Simulation summary

Formula  Space group  lab value  Method  Remark  E_f [eV atom⁻¹]
Nb5Pt4Cu  #123  -  PBEsol  -  -0.51
YCuSTe  #166  -  MS-B86bl  doubtful: it includes the strain energy of another functional's geometry  -1.14
NbW3Co4Ge4  #6  -  HSE06  -  0.06
Mn2Fe5  #2  -  HSE06  doubtful: it includes the strain energy of another functional's geometry  0.15
IrPtNi2Si4  Pm  -  LDA  doubtful: it includes the strain energy of another functional's geometry  -0.66
CrIr2  #63  -  r2SCAN  -  -0.12
SrWO4  #141  SrWO4 (tetragonal, I41/a): formation enthalpy = -1656 kJ/mol  r2SCAN  -  -2.84
Mg3V2O8  #166  -  r2SCAN+D3(BJ)-ATM  -  -2.84
MgZn2Al3Sb3Te3  Cm  -  r2SCAN  -  -0.48
K2NbCl2Br4  #12  -  SCAN+rVV10  doubtful: it includes the strain energy of another functional's geometry  -1.71
Ag9Cu  Pmmm  -  r2SCAN  -  0.04
VB  #62  VB (Cmcm): formation enthalpy = -138.49 kJ/mol (298 K)  r2SCAN  -  -0.91
Ag2HgSiSe2Te2  Aem2  -  r2SCAN  -  -0.22
Ta4AuC2As  #187  -  HSE06  doubtful: it includes the strain energy of another functional's geometry  -0.63
Cs2AgCoCl6  #164  -  PBEsol  -  -1.21
Rb4OBr2  #139  -  r2SCAN-L  doubtful: it includes the strain energy of another functional's geometry  -1.60